DFT results

At the r2SCAN+rVV10 level, YBrF (P4/nmm, tetragonal) shows a spectral width of the transparent region above the lowest plasmon frequency of 0.00 eV, a spectral bandwidth of optical hyperbolicity of 0.04 eV, a CIELAB chroma of 41, a lightness L* of 66, an a* of 6 and a colour coordinate b* of 40.
According to r2SCAN+rVV10, CaCu₄P₂ (R3̄m, rhombohedral) has a spectral width of the transparent region above the lowest plasmon frequency of 0.00 eV, a spectral bandwidth of optical hyperbolicity of 0.00 eV, a CIELAB chroma of 1, a lightness L* of 73, an a* of 0.00 and a colour coordinate b* of 1.
At the r2SCAN+rVV10 level, ZrSF (Pmmn, orthorhombic) shows a spectral width of the transparent region above the lowest plasmon frequency of 1.13 eV, a spectral bandwidth of optical hyperbolicity of 2.57 eV, a CIELAB chroma of 8, a lightness L* of 71, an a* of -4 and a colour coordinate b* of 6.
At the r2SCAN+rVV10 level, CuIn₂Se₄ (I4̄, tetragonal) shows a spectral width of the transparent region above the lowest plasmon frequency of 0.00 eV, a spectral bandwidth of optical hyperbolicity of 0.00 eV, a CIELAB chroma of 14, a lightness L* of 53, an a* of -3 and a colour coordinate b* of -14.